Simulation summary

* RhMn3N antiperovskite: r2SCAN magnetization M 0.00 Bohr magnetons per atom